Computed values

formula, space group, system, method, result
rhombohedral La₂Co₅Ga₂, R-3m, (10-11) face, r2SCAN, surface energy 1.2 J m-2
orthorhombic Sc₉Al₄N₆, Cmcm, -, r2SCAN, E_form -1.5 eV/atom
cubic Mo₃Ni₃C, Fd-3m, -, r2SCAN, E_form 0.0 eV/atom
orthorhombic Tb₂Ni₂Al, Immm, -, r2SCAN, mean atomic volume 19 Å^3/atom
rhombohedral BaIn₃Ta₄O₁₂, R-3m, -, r2SCAN, incompressibility 149 GPa
orthorhombic ThRu₂Si₂, Fddd, -, r2SCAN, energy relative to competing phases 119 meV atom⁻¹; DOS at the Fermi level 0.55 per eV per atom
tetragonal CaPdAlSi₂, I-4m2, -, r2SCAN, E_form -0.7 eV/atom
tetragonal Pt₆Si₂P, I4/mmm, (001) face, the study of adsorption in HSE06+D4 (starting from r2SCAN's structures), H adsorption energy (HSE06+D4) -0.50 eV; S adsorption energy (HSE06+D4) -0.27 eV; HSE06-D4 adsorption energy of H relative to that of S -0.22 eV
monoclinic NaNi₂AlO₆, P2/m, -, r2SCAN+U+rVV10, incompressibility 72 GPa
triclinic BiSc₃Ge₆Te₁₂, P-1, -, r2SCAN, mean atomic volume 30 Å^3/atom
monoclinic Ti₅C₃O₂, C2/m, -, r2SCAN, E_form -1.8 eV/atom
orthorhombic CsSiF₅, P2₁2₁2₁, -, r2SCAN+rVV10, E_form -3.5 eV/atom
Sc7HfAg4Ga4, P-43m, (110) surface, r2SCAN, surface energy 1.4 J m-2
tetragonal KBa₃Sn₂TaO₁₀, P4/mmm, -, "a learned potential, on slabs that it relaxed and DFT didn't", "mean surface energy γ of the equilibrium morphology (slabs relaxed by ML force field, not by DFT) 0.79 J m-2; area fraction of the dominant facet family in the Wulff shape (MLIP-relaxed slabs, no DFT relaxation) 59 %; equilibrium crystal shape (ECS) flatness (slabs relaxed by ML potential, not DFT) 2.78; elongation of the Wulff polyhedron based on surface slabs relaxed by a machine-learned force field instead of DFT 1; equilibrium morphology sphericity (slabs optimised by ML potential, not by DFT) 0.75"
tetragonal Sr₂TiSnN₄, I-4, -, evGW0, computed energy gap 3.7 eV
cubic Ca₃Ga₂V₃O₁₂, Ia-3d, -, r2SCAN, shear modulus of elasticity 67 GPa; Young's modulus (Y) 174 GPa